Calculated properties

Q: What does DFT (PBE) give for SnGeSi4N8 [Pm] (+2.4% biaxial (001) strain at constant perpendicular cell length)?
A: The hole effective mass (harmonic mean over directions) is 1.245 m0 and the ⟨σ_∥⟩ (tension positive) is 9.325 GPa.